{"compound": "triclinic GaAl3O6", "space_group": "#2", "method": "DFT-r2SCAN", "pressure coefficient dω/dp of the highest optical phonon [cm-1/GPa]": 4.4, "mode Grüneisen parameter γ(ω_max)": 1.07, "lowest mode gamma of vibrations at 50 cm-1 or higher": -0.6, "bulk modulus [GPa]": 198}
{"compound": "monoclinic Cu2CdSiTe2S2", "space_group": "#5", "method": "DFT-r2SCAN", "vibrational free energy F_vib at T = 50 K [meV per atom]": 32, "vibrational free energy F_vib at T = 100 K [meV per atom]": 27, "vibrational free energy F_vib at T = 200 K [meV per atom]": 5, "vibrational free energy F_vib at T = 298 K [meV per atom]": -27, "vibrational free energy F_vib at T = 600 K [meV per atom]": -167, "vibrational free energy F_vib at T = 1000 K [meV per atom]": -412}
{"compound": "tetragonal Ba4SnSb4", "space_group": "#137", "system": "300 K", "method": "r²SCAN+rVV10", "cubic force at classical thermal amplitudes (% of harmonic)": 21, "4ph percentage of the scattering rate of heat-carrying modes": 7, "tunnelling contribution as a percentage of thermal conductivity": 11}
{"compound": "hexagonal Rh2Al5", "space_group": "#194", "method": "DFT-r2SCAN", "plasma frequency [eV]": 2.5, "root-mean-square Fermi velocity [×10⁶ m/s]": 0.66, "N(EF) for both spins [per eV per atom]": 0.09, "EPC constant λ": 0.13, "electron–phonon transport coupling constant λtr": 0.13, "phonon energy ħω where cumulative λtr(ω) reaches λtr/2 [meV]": 21}